Computed values

crystal  space group  theory  D(EF) [per eV per atom]
Ca2MnPt3Ga4  P-4m2  r2SCAN meta-GGA  0.47
LaRh2GaSb  P4/nmm  r2SCAN meta-GGA  0.87
NiPt6Ge  Fmmm  r2SCAN meta-GGA  0.75
Sc3ZrAg2  P4/mmm  r2SCAN meta-GGA  0.87
VFe4Au  F-43m  r2SCAN meta-GGA  0.68
As3Se2  R-3m  r2SCAN+rVV10  0.41
TiMnRu2  P4/mmm  r2SCAN meta-GGA  0.65
Ti2Ni2Zn  Immm  r2SCAN meta-GGA  1.02
Ni5ZnGa4  P4/mmm  r2SCAN meta-GGA  0.44
EuAuAl  Pnma  r2SCAN meta-GGA  0.57
Zr2AlB2  Cmmm  r2SCAN meta-GGA  0.25
Ba3Pt8Ag  R3m  r2SCAN meta-GGA  0.62
La3Ni7Ga4  C2/m  r2SCAN meta-GGA  0.53
cobalt disulfide  Pa-3  r2SCAN meta-GGA  0.32
Ta14NbIr  Cmmm  r2SCAN meta-GGA  0.98
YTiGe  I4/mmm  r2SCAN meta-GGA  0.45
Ir2CuB  Cmcm  r2SCAN meta-GGA  0.61
Co2Ni5Rh  Pbam  r2SCAN meta-GGA  0.77
Y5ScS6  C2/m  r2SCAN meta-GGA  0.46
SrPdAl3  Cmcm  r2SCAN meta-GGA  0.28
Y3ScCu4  P4/mmm  r2SCAN meta-GGA  0.56
Ag3Au12Sb  P4/mmm  r2SCAN meta-GGA  0.26
TiV4Mo3  P4/mmm  r2SCAN meta-GGA  0.96
TaAu3Zn2  P4/mmm  r2SCAN meta-GGA  0.34
Ba2CuAu3Sn4  P-4m2  r2SCAN meta-GGA  0.40
ThHfCo2H6  R-3m  r2SCAN meta-GGA  0.067
Nb2VFe5B2  P4/mbm  r2SCAN meta-GGA  0.39
Mg2Pd8Al  C2/m  r2SCAN meta-GGA  0.30
Ti2RuPd  P4/mmm  r2SCAN meta-GGA  0.94
ScPtSi  Pnma  r2SCAN meta-GGA  0.37
Ag3F  P21/m  r2SCAN meta-GGA  0.17
NbBe12  I4/mmm  r2SCAN meta-GGA  0.19